Calculated properties

| compound | theory | remark | result |
|---|---|---|---|
| step AlI(ad) + H(ad) → HI(ad) + Al(ad) on the Mo (321) facet | harmonic transition-state theory on optB88-vdW//rev-vdW-DF2 | the same calculation in rev-vdW-DF2 missed its lab check on barriers; no saddle, and the path may rise further | log10 of the forward reaction rate per site in s⁻¹ at unit coverages and 200 °C -9.1; log10 of the forward reaction rate per site in s⁻¹ at unit coverages and 300 °C -5.1; log10 of the forward reaction rate per site in s⁻¹ at unit coverages and 400 °C -2.3 |
| cyclo[C(CHCH)CHCHCHCHCH]_ad + O_ad → cyclo[C(CHC)CHCHCHCHCH]_ad + OH_ad on the (101̄5) surface of Ru | harmonic transition-state theory on r²SCAN+rVV10//rev-vdW-DF2 | the same calculation in rev-vdW-DF2 missed its lab check on barriers | log10 of the forward reaction rate per site in s⁻¹ at unit coverages and 200 °C 0.3; log10 of the forward reaction rate per site in s⁻¹ at unit coverages and 300 °C 2.6; log10 of the forward reaction rate per site in s⁻¹ at unit coverages and 400 °C 4.2; log10 of the reverse rate coefficient in s⁻¹ per surface site at 300 °C, for unit coverages of the reacting species 1.1 |
| the reaction AlHF* → AlH* + F* on Rh(111) | harmonic transition-state theory on optB88-vdW//rev-vdW-DF2 | the same calculation in rev-vdW-DF2 missed its lab check on barriers; a bond is so stretched that an adsorbate may be little more than its pieces | log10 k_f(200 °C) in s⁻¹ -11.5; log10 k_f(300 °C) in s⁻¹ -7.3; log10 k_f(400 °C) in s⁻¹ -4.3 |